Simulation summary

DFT (r2SCAN) run on Ca-Pd-Zn compound CaPd2Zn3 (space group P6/mmm) finished: electrons per atom (filled shells, Pd 4d) = 9.6, band centre from the Fermi level (filled shells, Pd 4d) = -3.24 eV, electrons per atom (filled shells, Zn 3d) = 10, band centre from the Fermi level (filled shells, Zn 3d) = -7.56 eV
r²SCAN+rVV10 run on BiPd2Te2 (space group P63/mmc) finished: plasma frequency = 4.64 eV, rms Fermi velocity = 6.57 ×10⁵ m/s, resistivity times mean free path = 15.5 ×10⁻¹⁶ Ω m², lowest plasma frequency = 4.40 eV, highest plasma frequency = 4.76 eV, resistivity times mean free path along best axis = 14.9 ×10⁻¹⁶ Ω m²
DFT (r2SCAN) run on Sr-Pd-Au compound Sr6PdAu5 (space group Cmmm) finished: colour CIELAB (L*) = 73, colour CIELAB (a*) = -2, colour CIELAB (b*) = 5, colour CIELAB (C*) = 6
r²SCAN+rVV10 run on CrS6F2 (space group C2/m) finished: hole density of states mass = 4.4 m_e, effective density of valence states at 300 K = 2.3e+20 per cm³, distance to the next valence band of its spin = 0.55 eV